Compound & Space group & System & Theory & Remark & Magnetic moment [μB per atom] \\
\hline
Mg$_{2}$Sc$_{2}$MoWO$_{8}$ & C2/m & P = 15 GPa & DFT-HSE06 & not the ground state & 0.00 \\
Mn$_2$Si$_2$Y & Fmmm, #69 & - & DFT-HSE06 & - & 1.57 \\
CoAgInSe$_{3}$ & Cm & - & optB86b-vdW & not the ground state & 0.48 \\
FeC$_{2}$N$_{2}$S$_{2}$ & C2/m & - & r2SCAN+rVV10 & not the ground state & 0.57 \\